| Compound | System | Method | Remark | Result |
|---|---|---|---|---|
| an O vacancy near the interface of orthorhombic Hf0.5Zr0.5O2(100) on amorphous SiO2 | 0.6 Å into the amorphous SiO2 from interface 1, at a site bonded to 1 Hf + 1 Si | HSE06 | one site in one model; shallow levels aren't counted; includes a wider rearrangement of the stack | thermodynamically stable charge state at E$_F$ = E$_{VBM}$ of orthorhombic Hf$_{0.5}$Zr$_{0.5}$O$_2$ 2 e; stable charge q for E$_F$ at the CBM of orthorhombic Hf$_{0.5}$Zr$_{0.5}$O$_2$ 0.00 e |
| amorphous mixed oxide of indium, gallium and zinc in the atomic proportions 4:2:3 | O atom (neighbours Ga at 1.85 Å (which has 4 O), Ga at 1.85 Å (4 O), In at 2.21 Å (6 O)), defect-free, quenched sample 2, 1 eV broadening, energy scale calibrated to ZnO's measured peak | r2SCAN with a full core hole | such values missed their lab check; a learned potential made the glass | onset energy of the oxygen K-edge NEXAFS spectrum at the 0.25 Mb level 532.58 eV; absorption-weighted mean photon energy ⟨E⟩ at the O K edge from 528 to 548 eV 538.70 eV; 1st peak energy in O K-XANES (of 3 peaks) 535.5 eV; E$_{peak}$ (O K-edge XAS, 2nd of 3 peaks) 537.6 eV; hν at O K-edge XAS peak 3 of 3 546.4 eV |
| tetragonal (P42/nmc) ZrO$_2$ doped with 3.12 at.% Sn (cation basis) | stress-free, one quasi-random Zr31SnO64 cell | HSE06 on r2SCAN+rVV10 geometries | the same calculation in r2SCAN+rVV10 missed its lab check | energy relative to the polar orthorhombic Pca2_1 phase 30.2 meV per formula unit |
| a-SiBCN containing 8 at.% H (Si$_{28}$B$_{24}$N$_{54}$C$_8$H$_{10}$ cell) | one Kr atom, at one cell's lowest site, centred 2.99 Å from the nearest atom of the undisturbed glass, closest contact Kr to H 2.99 Å | PBE0-D3(BJ) on r2SCAN+rVV10 geometries | not checked against measurements; the glass is a bond-switching model | E$_{sol}$ (vs. free gas, < 0 if bound) -0.33 eV |